Computed values

LaAuPb in P63mc was studied in SevenNet-l3i5 (machine-learned potential), where its bulk modulus B equals 61 GPa. Within DFT-r2SCAN, Zn5SeTe4 in I-4m2 is found to have a bulk modulus B of 52 GPa.